{"formula": "KAcCl4", "sg": "Imma", "xc": "MACE-MPA-0 (machine-learned potential)", "transverse acoustic velocity vT in polycrystalline form [km s⁻¹]": 1.746, "elastic-constant Debye temperature TD [K]": 182.1}
{"formula": "hexagonal KNaRbSb", "sg": "P6₃mc", "xc": "SOGGA", "elastic-constant Debye temperature TD [K]": 173.3}
{"formula": "monoclinic Cd₂SSe₃Te₂Zn₄", "sg": "Cm", "case": "-3% biaxial strain parallel to (001)", "xc": "B1WC", "calculated band gap [eV]": 1.7}
{"formula": "Pb₄Se₃Te", "case": "2D form", "xc": "LDA", "remark": "doubtful", "IP [eV]": 4.6}
{"formula": "AlPO4", "sg": "Cmcm", "xc": "r²SCAN", "calculated smallest direct gap [eV]": 6.286}
{"formula": "C15 Ni₂Np", "xc": "HISS", "calculated band gap [eV]": 0.0}
{"formula": "trigonal Al₆IrNb₄Rh", "sg": "P3̄m1", "xc": "MS2", "remark": "doubtful: it includes the strain energy of another functional's geometry", "E_f [eV/atom]": -0.6}
{"formula": "monoclinic S", "sg": "C2/c", "case": "-1.5% biaxial strain parallel to (100)", "xc": "HSE06+D3", "calculated smallest direct gap [eV]": 3.417, "mh* (harmonic average over directions) [m_e]": 2.310, "strain energy [meV/atom]": 0.302, "average in-plane stress (tensile positive) [GPa]": -0.131}
{"formula": "BaYSi4", "sg": "P6/mmm", "xc": "PBEsol", "E_f [eV/atom]": -0.5}
{"formula": "rhombohedral CdHg₂Se₅Zn₂", "sg": "R3m", "case": "in the CdHg₂Zn₂S₅ lattice", "xc": "Stillinger-Weber (force field)", "bulk modulus [GPa]": 86}
{"formula": "MnZn2WO6", "sg": "P1", "case": "spins parallel", "xc": "PBEsol+U", "largest local magnetic moment (spin contribution) [Bohr magnetons]": 4.050}
{"formula": "Rh10SiGe5", "sg": "Pm", "xc": "r²SCAN", "E_f [eV/atom]": -0.5}
{"formula": "trigonal Ag₃PrSb₂", "sg": "P3̄m1", "xc": "PBEsol", "theoretical density [g/cm³]": 8.860, "⟨dNN⟩ [Å]": 2.860, "lattice parameter a [Å]": 4.606, "c-axis length [Å]": 7.222, "avg. NN distance at the Pr site (6 neighbors) [Å]": 3.154}
{"formula": "In8N7Sb", "sg": "P-4m2", "xc": "GFN1-xTB (tight binding)", "VRH shear modulus G [GPa]": 12.17, "Young's modulus (Voigt–Reuss–Hill average) [GPa]": 34.50, "C11 [GPa]": 100.2, "C12 [GPa]": 53.58, "C13 [GPa]": 56.50, "C33 [GPa]": 94.63}
{"formula": "rhombohedral BeCl₆GeKNa", "sg": "R3", "case": "+2% biaxial strain parallel to (0001)", "xc": "PET-OMat-S+D3(BJ) (machine-learned potential)", "volume per atom [Å^3/atom]": 28}
{"formula": "orthorhombic AsHf₃P", "sg": "Cmcm", "xc": "PBEsol", "volume per atom [Å^3/atom]": 19}
{"formula": "Li2PbSnS2Se2", "sg": "P2", "case": "-1.5% biaxial strain in the (001) plane", "xc": "LDA", "calculated band gap [eV]": 1.6}
{"formula": "ScGe2BiSe5", "sg": "R3m", "xc": "rev-vdW-DF2", "volume per atom [Å^3/atom]": 25}
{"formula": "monoclinic Fe₃Si₄", "sg": "C2/m", "case": "non-spin-polarized", "xc": "BEEF-vdW", "volume per atom [Å^3/atom]": 13}
{"formula": "rhombohedral BCd₂FO₃", "sg": "R3̄c", "xc": "PET-OMat-S (machine-learned potential)", "bulk modulus [GPa]": 62}
{"formula": "triclinic C₆H₅BrN₂", "sg": "P1̄", "xc": "r2SCAN+D3(BJ)", "E_f [eV/atom]": -0.1}
{"formula": "rhombohedral Ba₂H₃In₃Si₃Sr", "sg": "R3", "xc": "MACE-MPA-0 (machine-learned potential)", "VRH shear modulus G [GPa]": 28.33, "Young's modulus (Voigt–Reuss–Hill average) [GPa]": 70.15, "C11 [GPa]": 95.61, "C12 [GPa]": 32.06, "C13 [GPa]": 25.76, "C33 [GPa]": 57.31}
{"formula": "trigonal HfS₆Se₂Sn₃", "sg": "P3m1", "case": "-3% biaxial strain parallel to (101̄0)", "xc": "HSE06+D3", "calculated band gap [eV]": 0.9}
{"formula": "monoclinic Hf₂Se₇Ta₂Te", "sg": "Pm", "xc": "HSE06+D3(BJ)", "calculated band gap [eV]": 0.0}
{"formula": "Zr5Zn2Al", "sg": "I4/mmm", "xc": "HSE06", "C33 [GPa]": 112.7, "C44 [GPa]": 74.02, "ν (Hill average)": 0.331, "polycrystalline longitudinal sound velocity [km s⁻¹]": 4.865, "transverse acoustic velocity vT in polycrystalline form [km s⁻¹]": 2.443, "elastic-constant Debye temperature TD [K]": 301.7}
{"formula": "tetragonal MoNbPt₆", "sg": "P4/mmm", "case": "-1% biaxial strain parallel to (001)", "xc": "PET-OMat-S (machine-learned potential)", "strain energy [meV/atom]": 3.224, "average in-plane stress (tensile positive) [GPa]": -3.352}
{"formula": "orthorhombic Co₆Fe₅In", "sg": "Immm", "case": "+1.6% biaxial strain parallel to (001)", "xc": "MACE-MPA-0 (machine-learned potential)", "volume per atom [Å^3/atom]": 12}
{"formula": "tetragonal CHN", "case": "under 4 GPa", "xc": "MGGAC", "CBM effective mass [m_e]": 1.28}
{"formula": "CrIr", "sg": "P4/mmm", "case": "on the lattice of VIr", "xc": "PBEsol", "C13 [GPa]": 167.8, "C33 [GPa]": 449.0, "C44 [GPa]": 204.3, "largest local magnetic moment (spin contribution) [Bohr magnetons]": 0.000, "ν (Hill average)": 0.227, "polycrystalline longitudinal sound velocity [km s⁻¹]": 5.662}
{"formula": "monoclinic Bi₂MgMn₄Pd₈Zn", "sg": "C2/m", "xc": "HISS", "volume per atom [Å^3/atom]": 17}
{"formula": "rhombohedral BrCl₂IMn₂", "sg": "R3m", "case": "uniaxial strain ε = +0.5% along [0001]", "xc": "GW (G₀W₀@r2SCAN)", "calculated band gap [eV]": 3.9}
{"formula": "orthorhombic Cl₃OP", "sg": "Pmn2₁", "case": "under 1.5 GPa", "xc": "rev-vdW-DF2", "median optical transition energy [eV]": 9.492}